Crystal; Space group; Method; Remark; E_mix (ref. BaMoO4 and CaMoO4, both I41/a) [meV atom⁻¹]
tetragonal BaCaMo2O8; I-4, #82; WC; doubtful: it includes the strain energy of another functional's geometry; 32.35